Calculated properties

Task: estimate the DFT (r2SCAN) result for chalcopyrite CuGaSe2 (I-42d).
Answer: magnetic moment 0.0 μB per atom

Q: What does DFT (r2SCAN) give for SrAg2Sn2 (I4/mmm)?
A: The bulk modulus is 58 GPa.